DFT results

We ran transition-state theory on r²SCAN+rVV10 on one NO molecule in As₂Se₃ with an amorphous structure (at the bottleneck of one simulation cell, centered 1.96 Å from the nearest atom of the unperturbed glass, shortest guest–host contact N···Se 2.66 Å) (remark: not checked against measurements; a learned potential made the glass; the search can miss sites where the gas takes an electron or reacts; uncertain by an order of magnitude or more; a real film may be far more permeable) and found that its log_10 of the 25 °C dilute-gas permeability through that cell, expressed in mol s⁻¹ m⁻¹ Pa⁻¹ is -22.7, its log_10 of the 200 °C dilute-gas permeability through that cell, expressed in mol s⁻¹ m⁻¹ Pa⁻¹ is -20.0 and its log_10 of the 400 °C dilute-gas permeability through that cell, expressed in mol s⁻¹ m⁻¹ Pa⁻¹ is -18.6.
When one N2 molecule in TiSi₂O₆ with an amorphous structure (at one cell's bottleneck, in a ring of 2 Ti, 4 Si and 6 O atoms, centred 1.89 Å from the nearest atom of the undisturbed glass, closest contact N to O 2.52 Å) is calculated with transition-state theory on r²SCAN+rVV10 (remark: not checked against measurements; a learned potential made the glass; uncertain by an order of magnitude or more; a real film may be far more permeable), the log_10 of the 25 °C dilute-gas permeability through that cell, expressed in mol s⁻¹ m⁻¹ Pa⁻¹ is -33.8, the log_10 of the 200 °C dilute-gas permeability through that cell, expressed in mol s⁻¹ m⁻¹ Pa⁻¹ is -27.0, the log_10 of the 400 °C dilute-gas permeability through that cell, expressed in mol s⁻¹ m⁻¹ Pa⁻¹ is -23.5 and the log_10 of the 900 °C dilute-gas permeability through that cell, expressed in mol s⁻¹ m⁻¹ Pa⁻¹ is -19.8.